compound	space group	system	functional	theoretical smallest direct gap [eV]
rhombohedral NaAg2InCl6	R3	biaxially strained by -1.5% in the (0001) plane	r2SCAN	2.393